formula, space group, system, method, remark, magnetization M [μ_B/atom]
Cr3Zn3O8, R-3m, in the unit cell of Mo3Zn3O8, DFT (PBEsol), -, 0.6
Pt5Ni7, P2, -, DFT (PBEsol), -, 0.5
Ni3AlAg2Cu9, Cm, -, DFT (PBEsol), -, 0.0
MgNiO2, P4/mmm, -, DFT (PBEsol), -, 0.1
manganese ditelluride (MnTe2), Pnnm, -, DFT (PBEsol), -, 0.0
Co3Pt2Cu, C2/m, "(001) biaxial strain, ε = -0.75%", DFT (PBEsol), -, 1.0
MnFe2Ni, P4/mmm, "(001) biaxial strain, ε = +1.6%", vdW-DF-cx, doubtful, 0.7
LaCoSi, P4/nmm, -, r2SCAN meta-GGA, -, 0.1